Calculated properties

We ran r²SCAN+U on La3Al2CrO9 (space group P-3m1, No. 164) and found that its distance to the next valence band of its spin is 0.02 eV. We ran r2SCAN on CeMg2H7 (space group P41212, No. 92) and found that its electron effective mass is 15.00 electron masses. When Rb2PrDyTe4 (space group P2/m, No. 10) is calculated with r²SCAN+rVV10 (remark: 4f levels left out), the energy above hull is 5 meV/atom, the density is 5.38 g/cm³ and the formation energy with spin-orbit coupling is -1.643 eV/atom. When La2CuGe3 (space group P-6m2, No. 187) is calculated with r2SCAN, the plasma frequency is 3.67 eV, the rms Fermi velocity is 5.68 ×10⁵ m/s, the resistivity times mean free path is 22.7 ×10⁻¹⁶ Ω m², the lowest plasma frequency is 1.34 eV, the highest plasma frequency is 4.40 eV and the resistivity times mean free path along best axis is 16.1 ×10⁻¹⁶ Ω m². We ran r2SCAN on PtCu6Zn2 (space group C2/m, No. 12) and found that its nearest neighbours (Cu–Cu) is 2.47 Å, its nearest neighbours (Cu–Zn) is 2.55 Å and its nearest neighbours (Pt–Cu) is 2.61 Å. We ran r2SCAN on PdAuZn2 (space group Pmma, No. 51) and found that its volume is 14.8 Å³ per atom. When Ta5Ru6Al (space group Immm, No. 71) is calculated with r2SCAN, the reflectance (450 nm) is 54 %, the reflectance (550 nm) is 53 %, the reflectance (633 nm) is 55 % and the reflectance (650 nm) is 55 %. We ran r2SCAN on Li2WO4 (space group R-3, No. 148) and found that its distance to the next valence band is 0.00 eV.